Calculated properties

With mBEEF, we obtain for Ge on the As site (Ge(As)) in tetragonal BaPt2As2 (#139) (substituted fraction x = 1/10) (remark: doubtful: it includes the strain energy of another functional's geometry) a substitutional energy of 0.17 eV.
With DFT (PBEsol), we obtain for Zn on the In site (Zn(In)) in orthorhombic BaCu3InS4 (#40) (substituted fraction x = 1/4) a substitutional energy of -0.06 eV.
Calculations on Sb on the Se site (Sb(Se)) (site 2 of 2) in orthorhombic ordered ZnSe0.5Te0.5 (#25) (substituted fraction x = 1/6) with PET-OMat-S+D3(BJ) (machine-learned potential) yield a substitutional energy of 2.03 eV.
With DFT (r2SCAN), we obtain for Se on the Te site (Se(Te)) in tetragonal SrAg2Te2 (#139) (substituted fraction x = 1/18) a substitutional energy of -0.30 eV.
With vdW-DF3-opt2, we obtain for La on the Zr site (La(Zr)) in tetragonal Zr2Si (#140) (substituted fraction x = 1/16) (remark: doubtful: it includes the strain energy of another functional's geometry) a substitutional energy of 1.61 eV.
Calculations on F on the C site (F(C)) in Nb2AlC MAX phase (substituted fraction x = 1/8) with PET-MAD-S 1.6 (machine-learned potential) yield a substitutional energy of 0.30 eV.
With r2SCAN+D3(BJ)-ATM, we obtain for Ca on the Cd site (Ca(Cd)) in α-Cs2CdI4 (#11) (substituted fraction x = 1/4) a substitutional energy of -2.67 eV.
With DFT (r2SCAN), we obtain for Ta on the Nb site (Ta(Nb)) in cubic Sr3Nb4O12 (#204) (substituted fraction x = 1/8) a substitutional energy of -0.54 eV.
With r2SCAN+D3(BJ), we obtain for Sb on the As site (Sb(As)) in monoclinic TeAsI (#12) (substituted fraction x = 1/12) a substitutional energy of -0.38 eV.
With DFT (PBEsol), we obtain for Ru on the vanadium site (Ru(V)) (site 1 of 3) in monoclinic V5S8 (#12) (substituted fraction x = 1/10) a substitutional energy of 1.06 eV.
Calculations on S on the O site (S(O)) (4-fold site) in rhombohedral Y6UO12 (#148) (substituted fraction x = 1/24) with DFT (PBEsol) yield a substitutional energy of 4.15 eV.
With hybrid DFT (HSE06), we obtain for Cl substituting for C in Al4CO4 (Cmc21) (1 in 4) a substitutional energy of 3.36 eV.
With r2SCAN+D3(BJ)-ATM, we obtain for Sc on the Ti site (Sc(Ti)) (site 2 of 2) in monoclinic Sr2Ti3O8 (#12) (substituted fraction x = 1/6) (remark: doubtful: it includes the strain energy of another functional's geometry) a substitutional energy of 1.84 eV.
Calculations on F on the O site (F(O)) (site 2 of 2) in rhombohedral ZnCr2SnO6 (#146) (substituted fraction x = 1/24) with DFT (PBEsol) yield a substitutional energy of 0.77 eV.
With MS-B86bl, we obtain for Bi substituting for Te (site 2 of 3) in Cd4HgSe2Te3 (Cm) (1 in 9) (remark: doubtful: it includes the strain energy of another functional's geometry) a substitutional energy of 1.29 eV.
Calculations on Ca substituting for Y (site 1 of 3) in Y3Sc2In2N7 (R3m) (1 in 9) with DFT (r2SCAN) yield a substitutional energy of 2.51 eV.
Calculations on Mg on the Zn site (Mg(Zn)) in tetragonal Zr3Zn4Se (#140) (substituted fraction x = 1/16) with DFT (r2SCAN) yield a substitutional energy of 0.81 eV.
Calculations on Be on the Si site (Be(Si)) (site 3 of 3) in orthorhombic BaSi2 (#62) (substituted fraction x = 1/16) with PET-OMat-S (machine-learned potential) yield a substitutional energy of 1.79 eV.
Calculations on La substituting for Ba in Ba2BiTaO6 (R-3) (1 in 8) with hybrid DFT (HSE06) (remark: doubtful: it includes the strain energy of another functional's geometry) yield a substitutional energy of -0.03 eV.
With DFT (PBEsol), we obtain for Li substituting for Ag in AgCu7 (Fmmm) (1 in 4) a substitutional energy of -0.47 eV.
With hybrid DFT (HSE06), we obtain for In substituting for Ge (4-fold site) in Sc2Ni4GaGe3 (P-4m2) (1 in 12) (remark: doubtful: it includes the strain energy of another functional's geometry) a substitutional energy of 1.01 eV.
Calculations on Se substituting for Te in LaYBiTe (R3m) (1 in 7) with optB88-vdW (remark: doubtful: it includes the strain energy of another functional's geometry) yield a substitutional energy of -0.65 eV.
Calculations on Ba on the Cs site (Ba(Cs)) in hexagonal CsCaAt3 (#194) (substituted fraction x = 1/6) with hybrid DFT (HSE06) (remark: doubtful: a reported test of magnetic order or of stability may not show what is said of it) yield a substitutional energy of 1.46 eV.
Calculations on C on the B site (C(B)) in tetragonal Mg2BeRh5B2 (#127) (substituted fraction x = 1/8) with optPBE-vdW yield a substitutional energy of 1.68 eV.
Calculations on Al on the Zn site (Al(Zn)) in tetragonal Y2Co2Zn (#127) (substituted fraction x = 1/6) with r2SCAN+rVV10 (remark: doubtful: it includes the strain energy of another functional's geometry) yield a substitutional energy of -1.94 eV.
With DFT (PBEsol), we obtain for Pb on the Au site (Pb(Au)) in cubic Au3NbTe4 (#215) (substituted fraction x = 1/12) a substitutional energy of 1.49 eV.
With DFT (PBEsol), we obtain for Ni on the Nb site (Ni(Nb)) in hexagonal NbAu2 (#191) (substituted fraction x = 1/9) (remark: doubtful) a substitutional energy of 1.79 eV.
With DFT (r2SCAN), we obtain for Sb substituting for Ge in SrMgGe (Pnma) (1 in 8) a substitutional energy of -0.46 eV.
With DFT (r2SCAN), we obtain for Zr on the La site (Zr(La)) (next to 7 Ga) in orthorhombic La4RhGa3 (#25) (substituted fraction x = 1/16) a substitutional energy of 0.71 eV.
Calculations on Zn on the Si site (Zn(Si)) in tetragonal Hf2Si (#140) (substituted fraction x = 1/8) with hybrid DFT (HSE06) yield a substitutional energy of 2.26 eV.
With hybrid DFT (HSE06), we obtain for Cu on the Pt site (Cu(Pt)) in monoclinic La3Pt2Zn4 (#12) (substituted fraction x = 1/6) (remark: doubtful: it includes the strain energy of another functional's geometry) a substitutional energy of 2.07 eV.
Calculations on C on the As site (C(As)) in tetragonal In4P2AsSb (#82) (substituted fraction x = 1/5) with MS1 (remark: doubtful: it includes the strain energy of another functional's geometry) yield a substitutional energy of 3.63 eV.